First-principles data

| formula | space group | case | functional | remark | result |
|---|---|---|---|---|---|
| amorphous multicomponent oxide with In, Ga and Zn cations in a mole ratio of 1:3:2 | - | O atom (bonded to 1 In, 1 Ga and 1 Zn; 2.22 Å from the defect) at interstitial H (charge -1; as a hydroxyl; nearest metals Ga at 2.4 Å, Ga at 2.7 Å, Ga at 2.7 Å, Zn at 2.7 Å and Zn at 2.7 Å) | HSE06 on r2SCAN geometries | such values missed their lab check; a learned potential made the glass; metals trap two of the electrons, and in HSE06 such forms are almost never as stable as charge +1; includes a lasting rearrangement of the glass; the sign means little, as η is near 1 | quadrupole coupling C_Q of ¹⁷O -3.63 MHz |
| Al1 N1 | No. 186 | ordered alloy with Te on 1 of 8 N sites, wurtzite phase, neutral Al8N7Te cell with P3m1 symmetry, under uniaxial tensile stress in the [0001] direction | r²SCAN | the structure may change to another form before the highest stress; on a coarse k-mesh that may miss the band edges | band gap (from the highest filled to the lowest empty level, so zero if the guest adds carriers, at r2SCAN's highest stress) 0.12 eV |
| B-Ta2O5 | - | Cu at an interstitial site, μ_i = μ_i(pure element) for every species | HSE | a lower state may be missing; not checked against measurements | formation energy with Fermi level in mid gap 0.06 eV |
| interstitial O in amorphous In-Ga oxide (In:Ga = 1:1) | - | Fermi level at the conduction band minimum, against ½O2 | DD-PBE0 | a learned potential made the glass; not checked against measurements, and a related check on crystals missed | standard deviation over sites of the formation energy (charge -2) 0.37 eV |
| amorphous Ga2O3 | - | Ga atom (bonded to 4 O; 3.99 Å from the defect) at interstitial H (charge +1; as a hydroxyl; nearest metals Ga at 2.3 Å, Ga at 2.6 Å, Ga at 2.7 Å, Ga at 2.7 Å and Ga at 2.9 Å) | r²SCAN | not checked against measurements; a learned potential made the glass; without the cell's charged background, about 0.2 eV higher per unit of positive charge; with the core hole its sign may differ | initial-state Ga 1s binding-energy shift (relative to its element's mean in the defect-free film) 0.08 eV; initial-state Ga 1s binding-energy shift (relative to the same atom without the defect) 0.19 eV |
| Co(EtCp)2 adsorbed on Si-terminated CoSi2(111) precovered with 2.7 N(CH3)2 per nm² | - | supercell area of 1.49 nm² | RPBE//rev-vdW-DF2 | the same calculation in rev-vdW-DF2 missed its lab check on clean surfaces; includes a transfer of charge that depends on the cell, and is probably overstated | change in adsorption energy from the clean surface (positive if weaker) 1.15 eV |
| fluorinated α-Al2O3(0001), with 10.2 F per nm² | - | reaction Al* + F* + NH3(g) → Al(NH2)* + HF(g) at a top Al atom (originally bonded to 3 F and 3 O), in a rebuilt form of the surface, 1.37 nm² cell | ωB97M-V//r2SCAN+rVV10 | not checked against measurements; the surface has many rebuilt forms, and lower ones may exist | reaction energy of the ligand's uptake -0.01 eV |
| OH adsorbed on Ir(100) | - | supercell area of 1.19 nm² | r2SCAN+rVV10//rev-vdW-DF2 | at best metastable in rev-vdW-DF2 | mean formation energy per adsorbate (15.1 per nm², against H2O(g) and H2(g)) -0.07 eV |
| adsorbate-free Cu (111) facet | - | C atom (in C10H14CuO4; bonded to O and 2 C; one of 4 alike) of the adsorbed product of the step Cu(acac)2 → Cu(acac)* + acac*, coverage = 1.14/nm2 | RPBE ΔSCF on r2SCAN+rVV10 geometries | not checked against measurements; the product may have lower forms | core-level C 1s binding-energy shift (relative to C bonded to 4 H in gaseous CH4, after adding the adsorbate-free surface's work function) -0.50 eV |
| InMe3 adsorbed on bare RuO2(110) | - | coverage 0.85 per nm², intact | rev-vdW-DF2 | the same calculation in r2SCAN+rVV10 missed its lab check; at best metastable, as a reacted form is lower in r2SCAN+rVV10 | adsorption energy (negative if bound) -1.31 eV |
| reaction SiH3CH3* → CH3* + SiH3* on Co/Si-terminated CoSi(100) precovered with 3.2 Me-amd per nm² | - | 1.56 nm² cell, Me-amd: N,N'-dimethylacetamidinate | RPBE//rev-vdW-DF2 | the layer has a lower arrangement that the search missed | reverse activation barrier from the separately adsorbed products 1.42 eV; energy of the transition state relative to the gas-phase reactant 2.45 eV |
| Hf1 O4 Zr1 | No. 7 | pair made of N substituting for O and Ti substituting for Hf, alloy with ordered site occupancies, energetically preferred defect structure taken separately for each charge | HSE | its two charges lie on unlike sites or axes; not checked against measurements | transition level above the valence band top at a hydrostatic volume change of -1.5% (+1/-1) 2.139 eV; transition level above the valence band top at a hydrostatic volume change of +1.5% (+1/-1) 2.143 eV; transition level above the valence band top at -2% biaxial strain in the (001) plane (+1/-1) 2.150 eV; transition level above the valence band top at +2% biaxial strain in the (001) plane (+1/-1) 2.120 eV; transition level above the valence band top at -1% strain under uniaxial stress along [100] (+1/-1) 2.152 eV; transition level above the valence band top at +1% strain under uniaxial stress along [100] (+1/-1) 2.127 eV |
| Zn-doped InSb (F-43m, 2.3×10²⁰ cm⁻³, 1.56% of In sites substituted) | - | neutral dopants in a periodic supercell, lattice constants fixed at the undoped r2SCAN+rVV10 values, without SOC | r²SCAN | not checked against measurements | shift of the valence band edge on doping (aligned at the host's cores) 0.025 eV; spectral weight kept by the valence band edge 99 %; share of the valence band edge on Zn 0.5 %; shift of the conduction band edge on doping (aligned at the host's cores) 0.024 eV; spectral weight kept by the conduction band edge 100 %; share of the conduction band edge on Zn 0.5 % |
| rutile GeO2 | - | Ni substituting for Ge, μ_tot(q = -1) = 1 μB, μ_tot(q = -2) = 2 μB | HISS | such values missed their lab check | relaxation energy (charge -1, from the geometry of charge -2) 1.16 eV; Huang Rhys factor (charge -1, from the geometry of charge -2) 15; effective phonon energy (charge -1, along the -1/-2 configuration coordinate) 70 meV; relaxation energy (charge -2, from the geometry of charge -1) 1.23 eV; Huang Rhys factor (charge -2, from the geometry of charge -1) 17; effective phonon energy (charge -2, along the -1/-2 configuration coordinate) 68 meV |
| m-ZrO2 | - | C substituting for O, O site, CN = 3 (Zr), d_avg = 2.09 Å, M = 2 μB (q = +2), 1 μB (q = +1), metastable at q = +2 | HSE | one charge is never the lowest (negative U); the host also self-traps holes; such energies were too low in their lab check | vertical emission energy if radiative (hole capture at charge +1) 1.75 eV; vertical photoionization energy (hole release from charge +2) 3.72 eV |
| diffusion of the interstitial O along the Σ5 (210)[001] symmetric tilt grain boundary in fluorite NiSi2 | - | - | GGA-PBEsol | not checked against measurements; some host atoms leave their sites in the lowest form | segregation energy from the same defect in bulk NiSi2 (negative if bound) -1.73 eV |